PET-OMAD-S (machine-learned potential) predicts that Al$_{2}$SrSi$_{2}$ (space group No. 164) (at 3 GPa) has an average volume per atom of 21.1 Å³/atom.
DFT-PBEsol gives LiNaTe$_{2}$ (space group No. 156) an average volume per atom of 28.0 Å³/atom.